Al7As5PSb (R3m, #160) by r2SCAN meta-GGA → volumetric mass density 3.630 g/cc, avg. NN distance rNN 2.454 Å, cell parameter a 4.043 Å, mean distance between the aluminum site and the 4 closest atoms 2.479 Å